compound & space group & system & measured & method & remark & result \\
\hline
AgCrS2 & R3m & spins alternating (10-11) planes & - & DFT-PBEsol & - & density 5.447 g cm⁻³; average nearest-neighbor distance 2.367 angstrom \\
NaNiVO4 & Cmcm & - & - & DFT-PBEsol & - & density 4.126 g cm⁻³; average nearest-neighbor distance 1.813 angstrom; unit cell dimension a 5.492 angstrom; b lattice parameter 8.687 angstrom; c-axis lattice parameter 6.634 angstrom; avg. NN distance at the Ni site (2 neighbors) 1.940 angstrom \\
Ga4Sb3As & Pmm2 & - & - & DFT (LDA) & - & density 5.667 g cm⁻³; average nearest-neighbor distance 2.532 angstrom; unit cell dimension a 4.215 angstrom; b lattice parameter 8.437 angstrom; c-axis lattice parameter 5.926 angstrom; avg. NN distance at the Sb site (4 neighbors) 2.614 angstrom \\
InGa2AlP4 & Cm & - & - & DFT-PBEsol & - & density 3.923 g cm⁻³; average nearest-neighbor distance 2.378 angstrom; unit cell dimension a 14.54 angstrom; b lattice parameter 3.916 angstrom; c-axis lattice parameter 6.790 angstrom; angle between the a and c axes of the conventional cell 117.5 ° \\
PbHg2Zn2O5 & C2/m & - & - & DFT-PBE & - & density 9.781 g cm⁻³; average nearest-neighbor distance 2.152 angstrom; unit cell dimension a 10.31 angstrom; b lattice parameter 5.013 angstrom; c-axis lattice parameter 7.407 angstrom; avg. NN distance at the Pb site (6 neighbors) 2.548 angstrom \\
InAl3Sb2As2 & C2 & - & - & DFT-PBEsol & - & density 4.526 g cm⁻³; average nearest-neighbor distance 2.536 angstrom; unit cell dimension a 13.35 angstrom; b lattice parameter 6.009 angstrom; c-axis lattice parameter 6.015 angstrom; angle between the a and c axes of the conventional cell 116.4 ° \\
HfTiZr2O8 & Immm & - & - & DFT-PBE & - & density 5.986 g cm⁻³; average nearest-neighbor distance 2.033 angstrom; unit cell dimension a 6.372 angstrom; b lattice parameter 6.827 angstrom; c-axis lattice parameter 6.846 angstrom; avg. NN distance at the Zr site (6 neighbors) 2.107 angstrom \\
GaAlNSb & P3m1 & - & - & DFT-PBEsol & - & density 5.188 g cm⁻³; average nearest-neighbor distance 2.118 angstrom; unit cell dimension a 3.602 angstrom; c-axis lattice parameter 6.622 angstrom; avg. NN distance at the Sb site (4 neighbors) 2.641 angstrom \\
AgScSTe & P1 & - & - & DFT-PBE & - & density 4.489 g cm⁻³; average nearest-neighbor distance 2.572 angstrom; unit cell dimension a 7.531 angstrom; b lattice parameter 7.552 angstrom; c-axis lattice parameter 8.665 angstrom; avg. NN distance at the Sc site (4 neighbors) 2.635 angstrom \\
SiPS3 & Pc & - & - & r2SCAN+rVV10 & - & density 2.209 g cm⁻³; average nearest-neighbor distance 2.087 angstrom; unit cell dimension a 6.339 angstrom; b lattice parameter 7.311 angstrom; c-axis lattice parameter 11.56 angstrom; angle between the a and c axes of the conventional cell 119.4 ° \\
Na2SnMoO6 & R-3 & - & - & DFT-PBEsol & - & density 5.056 g cm⁻³; average nearest-neighbor distance 2.012 angstrom; unit cell dimension a 5.481 angstrom \\
WMo & Cmmm & at 6 GPa & - & DFT-PBEsol & - & density 15.23 g cm⁻³; average nearest-neighbor distance 2.704 angstrom; minimum nearest-neighbour distance for W 2.704 angstrom \\
PtGe3Se3Te & P4/mmm & - & - & DFT-PBEsol & - & density 7.721 g cm⁻³; average nearest-neighbor distance 2.722 angstrom; unit cell dimension a 5.542 angstrom; c-axis lattice parameter 5.445 angstrom; avg. NN distance at the Pt site (6 neighbors) 2.755 angstrom \\
KLa2TaO6 & P21/c & - & - & DFT-PBEsol & - & density 6.416 g cm⁻³; average nearest-neighbor distance 2.118 angstrom; unit cell dimension a 5.737 angstrom; b lattice parameter 6.235 angstrom; c-axis lattice parameter 10.22 angstrom; angle between the a and c axes of the conventional cell 122.8 ° \\
YAl3N4 & Pm & - & - & DFT-PBEsol & - & density 3.875 g cm⁻³; average nearest-neighbor distance 1.917 angstrom; unit cell dimension a 5.144 angstrom; b lattice parameter 3.262 angstrom; c-axis lattice parameter 5.770 angstrom; angle between the a and c axes of the conventional cell 90.96 ° \\
rhombohedral LiMnO2 & R-3m & - & LiMnO2 (orthorhombic, Pmmn): density 4.2 g/cm³ & DFT-PBE & not the ground state & density 4.176 g cm⁻³; average nearest-neighbor distance 2.074 angstrom; unit cell dimension a 2.981 angstrom; c-axis lattice parameter 14.55 angstrom; avg. NN distance at the Mn site (6 neighbors) 2.041 angstrom \\